First-principles data

## AgBi<sub>2</sub>VO<sub>6</sub> in R3
r2SCAN shifted to the HSE06 gap results
refractive index at 589 nm (E ⊥ c): 2.96
refractive index along the c axis at 589 nm: 2.51

## C15H6BrNO3 in P-1
r2SCAN+rVV10 shifted to the HSE06 gap results
589 nm refractive index along an indicatrix axis inclined at 45° to b: 1.55
RI at 589 nm (vibration direction 43° from a): 2.34
refractive index (589 nm, 13° from c): 2.46

## CaSc<sub>2</sub>ZrO<sub>6</sub> in R3
r2SCAN shifted to the HSE06 gap results
refractive index at 589 nm (E ⊥ c): 2.02
refractive index along the c axis at 589 nm: 1.96

## C<sub>9</sub>H<sub>13</sub>Cl<sub>2</sub>N<sub>3</sub>O in P-1
r2SCAN+rVV10 shifted to the HSE06 gap results
RI at 589 nm (vibration direction 26° from a): 1.62
refractive index (589 nm, 30° from c): 2.00
589 nm refractive index along an indicatrix axis inclined at 40° to b: 2.10

## MgHgS2 in P-4m2
r2SCAN shifted to the HSE06 gap results
refractive index at 589 nm (E ⊥ c): 2.68
refractive index along the c axis at 589 nm: 2.53

## KTl2AsCl6 in R-3
r2SCAN+rVV10 shifted to the HSE06 gap results
refractive index at 589 nm (E ⊥ c): 2.08
refractive index along the c axis at 589 nm: 2.09

## K2CrCl5·H2O in Pnma
r2SCAN+U shifted to the HSE06 gap results
refractive index n<sub>a</sub> at 589 nm: 1.70
refractive index at 589 nm for light polarized along b: 1.75
refractive index along the c axis at 589 nm: 1.73

## NaErO2 in C2/c
r2SCAN shifted to the HSE06 gap results
refractive index n for 589 nm light polarised nearly normal to the b–c plane: 1.81
refractive index at 589 nm for light polarized along b: 1.84
refractive index (589 nm, 8° from c): 1.86

## K<sub>5</sub>SbO<sub>5</sub> in C2
r2SCAN shifted to the HSE06 gap results
refractive index at 589 nm for light polarized along b: 1.67
RI at 589 nm (vibration direction 20° from a): 1.73
refractive index (589 nm, 41° from c): 1.75

## NaLiAs<sub>2</sub>S<sub>4</sub> in P1
r2SCAN shifted to the HSE06 gap results
refractive index (589 nm, 42° from c): 2.62
refractive index at 589 nm for light polarized along b: 2.78
RI at 589 nm (vibration direction 14° from a): 3.10

## Li<sub>2</sub>O<sub>2</sub> in Immm
r2SCAN shifted to the HSE06 gap results
refractive index n<sub>a</sub> at 589 nm: 1.52
refractive index at 589 nm for light polarized along b: 1.80
refractive index along the c axis at 589 nm: 1.50

## CaZnH<sub>4</sub> in Cmcm
r2SCAN shifted to the HSE06 gap results
refractive index n<sub>a</sub> at 589 nm: 1.95
refractive index at 589 nm for light polarized along b: 2.02
refractive index along the c axis at 589 nm: 1.92